Computed values

crystal	space group	system	functional	remark	result
amorphous Ga₂O₃	-	Ga atom (with a share of the trapped electrons; neighbours O at 1.98, 1.99 and 2.20 Å; nearest metal Ga at 2.96 Å; 1.98 Å from the defect) at interstitial H (charge -1; as a hydroxyl; nearest metals Ga at 2.0 Å, Ga at 2.5 Å, Ga at 2.5 Å, Ga at 3.1 Å and Ga at 3.7 Å)	r2SCAN meta-GGA	not checked against measurements; a learned potential made the glass; metals trap two of the electrons, and in HSE06 such forms are almost never as stable as charge +1; without the cell's charged background, about 0.2 eV higher per unit of positive charge; with the core hole its sign may differ	initial-state gallium 1s core-electron binding energy minus its mean value in the film without defects -0.88 eV; initial-state Ga 1s core-level shift (CLS) from the same atom's binding energy in the pristine structure -1.07 eV
asymmetric (1 0 2)/(4̄ 3 2̄) GB with 56° misorientation in MnP-type NiSi	-	-	PBEsol + Landauer transport	the same calculation in r2SCAN missed its lab check on pure metals' clean boundaries; a lower structure may exist; may not be converged	area-specific resistance 2.46 fΩ m²; mean electron reflection probability for incidence from the (1 0 2) grain 58.3 %; mean electron reflection probability for incidence from the (4̄ 3 2̄) grain 61.1 %; area-normalized Landauer conductance 0.2423 ×10¹⁵ S/m²
amorphous In-Ga-Zn oxide (In:Ga:Zn = 4:2:3)	-	Zn atom (neighbours O at 1.87, 1.97, 2.03 and 2.05 Å; nearest metal Zn at 2.76 Å), defect-free, quenched sample 2	LAK ΔSCF on r²SCAN geometries	not checked against measurements; a learned potential made the glass	Zn 2p core-level shift (CLS) from the mean Zn binding energy in the pristine film 0.09 eV
beta-Si3N4	P63/m	interstitial N, net spin 1 μB at charge +2 and 0 μB at charge +1	r2SCAN meta-GGA	one charge would lose its carrier to a band; such barriers missed their lab check, and real ones can be far lower	ΔEb for hole capture, q = +1 (classical, from potential energy curves along the configuration coordinate) 0.52 eV
stack of amorphous Al2O3 on SnO(001)	-	at interface 1	HSE06+D3(BJ)	one small model of the interface; this method missed its lab check	energy by which the VBM of amorphous Al₂O₃ lies below the VBM of SnO 2.99 eV; ΔEC = EC(a-Al₂O₃) − EC(SnO) 2.20 eV
Si₂H₆* → SiH₃SiH₂* + H* on acac-precovered Rh(111) (1.9 acac/nm²)	-	1.57 nm² cell, acac: acetylacetonate	harmonic transition-state theory on rev-vdW-DF2	this method missed its lab check on clean surfaces' barriers; an adsorbed state may be short-lived; only a state on top of the layer, and a chemisorbed one may have been missed; it may split as it lands; the saddle is mainly another motion than the bond's breaking	decadic logarithm of the forward rate coefficient in s⁻¹ at 200 °C 6.7; decadic logarithm of the forward rate coefficient in s⁻¹ at 300 °C 7.5; decadic logarithm of the forward rate coefficient in s⁻¹ at 400 °C 8.0
the reaction MoCl* + H* → Mo* + HCl* on Mo(111)	-	-	optB88-vdW//rev-vdW-DF2	the same calculation in rev-vdW-DF2 missed its lab check; freeing the products takes more than this barrier; the saddle is mainly another motion than the bond's breaking; a reactant or product has no intact minimum	reaction barrier referenced to the separately adsorbed reactants 2.56 eV
amorphous InGaZnO₄ surface bearing 6.9 OH groups per nm²	-	reaction C3H9OSi* + H* → C3H10OSi at a full inhibitor layer of (dimethylamino)trimethylsilane (bound by SiMe3(NMe2) + H* → SiC3H9* + C2H7N; 3.4 per nm²), 1.16 nm² surface unit cell	transition-state theory on HSE06-D3(BJ)//r²SCAN+rVV10	r2SCAN+rVV10 missed its lab check on layers' densities and losses; one patch of a glass that a learned potential made; the saddle may be that of another motion; the slab has a lower form	Arrhenius activation energy of the forward reaction at 250 °C 1.55 eV; log10 of the forward rate constant in s⁻¹ at 250 °C -1.6; log10 of the rate constant of the reverse reaction in s⁻¹ at 250 °C 11.1
tetragonal P4mm PbTiO₃(001) ferroelectric capacitor with Pt(001) electrodes under short-circuit boundary conditions	-	tFE = 17 cation layers, TiO₂-terminated, film strain εxx = εyy = -1%, FCC Pt strained to the FE lattice, sharp interfaces, single domain	PBEsol with a finer k-mesh on r²SCAN+rVV10 geometries	the same calculation in HSE06 missed its lab check	electron barrier height for polarization directed away from the interface 0.81 eV; Schottky barrier for electrons ΦBn (P toward the contact) 0.74 eV; p-type SBH (polarization away from the interface) 0.90 eV; hole SBH at the interface on the head side of the polarization vector 0.97 eV
gas-phase reaction SiH3(NHEt) → SiH4 + HN=CHMe	-	-	PBE0-D3(BJ)	not checked against measurements	reaction enthalpy at 298 K 138.2 kJ/mol; ΔrS(298 K, 1 bar) 134 J/(mol K)
C substituting for Si at the (113) twin boundary in C54 TiSi2	-	1.4 solute atoms per nm², with a the shortest axis and c the longest	r²SCAN + Landauer transport	this method missed its lab check on pure metals' clean boundaries; may not be converged	change in specific resistance relative to the clean grain boundary -0.030 fΩ m²; area-specific resistance 1.64 fΩ m²; ⟨R⟩, average electron reflection probability 49.7 %; area-normalized Landauer conductance 0.3024 ×10¹⁵ S/m²
CO₂ bound to hydroxylated monoclinic HfO₂(1̄11), areal OH densities: terminal 2.3/nm², bridging 2.3/nm²	-	adsorbed as the whole molecule, 0.76 per square nanometre	r²SCAN+rVV10	at best metastable, as a reacted form is lower in r2SCAN+rVV10	E_def(surface) 1.11 eV; ΔE_def of the adsorbate 2.12 eV; interaction energy (E_int) of the distorted fragments, adsorbate and surface -4.30 eV; adsorption energy contribution from nonlocal vdW correlation -0.28 eV; adsorption-induced change in zero-point energy 0.07 eV; highest adsorbate harmonic frequency 1691 1/cm